Calculated properties

Calculations on the Si dangling bond with one O and two C back-bonds close to the interface between a SiO2 overlayer and 3C-SiC(001) (0.8 Å into the 3C-SiC from interface 1, total charge 0, reaction: Si• + H2O → Si-OH + H) with HISS (remark: one path at one site in one model; the bonds that change differ from those named; not checked against measurements) yield a formation energy of the initial state from the neutral dangling bond and gas-phase H2O of -0.15 eV.